* LiSmSe2 (space group P-3m1): r²SCAN+rVV10 (remark: 4f moments left out) net magnetization 0.00 μ_B/atom
* SrGdMoO<sub>4</sub> (space group Cmc2<sub>1</sub>): r²SCAN+U net magnetization 0.00 μ_B/atom
* TaIr (space group P4/mmm): DFT (r2SCAN) net magnetization 0.00 μ_B/atom
* Cs<sub>2</sub>Sr<sub>2</sub>Co<sub>2</sub>O<sub>7</sub> (space group P-31m): r²SCAN+U net magnetization 0.00 μ_B/atom